Simulation summary

Crystal  Symmetry  Functional  Result
triclinic Zr4Ni  P-1  r2SCAN meta-GGA  elastic constant C11 145 GPa; elastic constant C12 94.2 GPa; elastic constant C13 97.5 GPa; elastic constant C22 132 GPa; elastic constant C23 60.9 GPa; elastic constant C33 156 GPa
tetragonal YFeCoP2  I-4m2  r2SCAN meta-GGA  elastic constant C11 295 GPa; elastic constant C12 64.8 GPa; elastic constant C13 80.5 GPa; elastic constant C33 196 GPa; elastic constant C44 116 GPa; elastic constant C66 44.8 GPa
monoclinic Pd5Pt5Zn2  C2/m  r2SCAN meta-GGA  elastic constant C11 262 GPa; elastic constant C12 183 GPa; elastic constant C13 193 GPa; elastic constant C22 259 GPa; elastic constant C23 182 GPa; elastic constant C33 258 GPa
monoclinic NaTl3Th2Te6  C2/m  r²SCAN+rVV10  tellurium 5s occupation number per atom 1.7; centre of gravity of the occupied Te 5s states with respect to the top of the valence band -10.53 eV; tellurium 5p occupation number per atom 4.5; centre of gravity of the occupied Te 5p states with respect to the top of the valence band -2.04 eV